Calculations on a (100) thin film of Co₂Ga₂Sr (around 10 angstroms thick, outermost gallium swapped out for tin) with DFT-LDA yield an average DOS within approximately ±0.2 eV of the Fermi level of 0.797 states/eV per atom, a spin polarization near EF of -27.66 % and a maximum spin magnetic moment on a single atom of 0.898 μ_B.